Calculated properties

wurtzite SiGe [P63mc], +3.6% biaxial strain in the (0001) plane; Tersoff (force field); minimum optical phonon frequency ω_min at the Γ point (imaginary modes negative) 117.0 cm^-1
Ti₂ZrMoSi₄ [Pmm2, #25]; LDA; electronic density of states near the Fermi level (within about 0.2 eV) 0.651 states/eV per atom
ordered Mg₀.₅Cd₀.₅Br₂, sheet; PET-OMAD-S (machine-learned potential) (remark: without LO-TO splitting); highest optical phonon frequency at Γ 274 cm^-1
TiFeO3 [Cmcm]; revTPSS; net magnetization 0.80 Bohr magnetons per atom